{"compound": "Mg₃ZnS₄", "space_group": "#12", "system": "+2.4% equibiaxial strain in (010)", "method": "r2SCAN", "m_e* [m_0]": 0.36}
{"compound": "BaSrTi2O6", "space_group": "R3m", "method": "PBEsol", "m_e* [m_0]": 0.76}
{"compound": "LaScBr₄Cl₂", "space_group": "#6", "system": "ε_[001] = -1.5%, uniaxial", "method": "SCAN", "remark": "doubtful: the cell may not be fully relaxed", "m_e* [m_0]": 2.22}
{"compound": "MgZn₃O₄", "space_group": "#156", "system": "-1.5% equibiaxial strain in (101̄0)", "method": "PBE", "m_e* [m_0]": 0.21}
{"compound": "Sc₂GaBiO₆", "space_group": "#8", "method": "LDA", "m_e* [m_0]": 1.09}
{"compound": "Al₂Ga₄P₃As₃", "space_group": "#1", "method": "PBEsol", "remark": "doubtful", "m_e* [m_0]": 0.35}
{"compound": "SnSi₃O₈", "space_group": "#143", "system": "under an applied pressure of 1.5 GPa", "method": "PBEsol", "m_e* [m_0]": 0.72}
{"compound": "Mg₃CdO₄", "space_group": "#8", "method": "PBEsol", "m_e* [m_0]": 0.29}
{"compound": "KLaSn₂O₆", "space_group": "#123", "system": "(001) biaxial strain, ε_∥ = +1.5%, ε_⊥ = 0", "method": "PBE", "m_e* [m_0]": 0.17}
{"compound": "chalcopyrite silver indium sulfide", "system": "(110) biaxial strain, ε_∥ = -3%, ε_⊥ = 0", "method": "r2SCAN", "m_e* [m_0]": 0.14}
{"compound": "LiHNb2O6", "space_group": "R3", "method": "TPSS", "remark": "doubtful: the k-points may have missed a band edge, or a crossing of bands", "m_e* [m_0]": 1.70}
{"compound": "ScInN₂", "space_group": "#166", "method": "PBE", "m_e* [m_0]": 0.71}
{"compound": "SnGe₂O₆", "space_group": "#5", "system": "(010) biaxial strain, ε_∥ = +2%, ε_⊥ = 0", "method": "PBE", "m_e* [m_0]": 0.43}
{"compound": "In₂Al₂P₃As", "space_group": "#160", "system": "-1.2% equibiaxial strain in (0001)", "method": "PBE", "remark": "doubtful", "m_e* [m_0]": 0.11}
{"compound": "Ga₂BP₃", "space_group": "#44", "method": "WC", "m_e* [m_0]": 0.33}
{"compound": "CsInOS", "space_group": "Pmm2", "method": "PBE", "m_e* [m_0]": 0.29}
{"compound": "Mg₂ZnHgSTe₃", "space_group": "#25", "system": "+1% equibiaxial strain in (001)", "method": "GLLB-SC", "m_e* [m_0]": 0.15}
{"compound": "GaScAlInN₄", "space_group": "#8", "method": "RPBE", "remark": "doubtful", "m_e* [m_0]": 0.21}
{"compound": "Ga4Te3Se", "space_group": "P3m1", "method": "PBE+D3(BJ)", "remark": "doubtful: the gap is so narrow that the bands may be inverted", "m_e* [m_0]": 0.26}
{"compound": "Pb₂ZrHfO₆", "space_group": "#107", "method": "TPSS", "m_e* [m_0]": 0.32}
{"compound": "PbMgSSe", "space_group": "#160", "method": "LDA", "m_e* [m_0]": 0.37}
{"compound": "Zn₄Te₃S", "space_group": "#215", "system": "(001) biaxial strain, ε_∥ = -2.4%, ε_⊥ = 0", "method": "PBE+D3(BJ)", "remark": "doubtful", "m_e* [m_0]": 0.24}
{"compound": "Ba₂OSe", "space_group": "#156", "system": "fixed Ba₂OTe cell", "method": "PBE", "m_e* [m_0]": 0.37}
{"compound": "B1 potassium fluoride", "method": "rSCAN", "m_e* [m_0]": 0.54}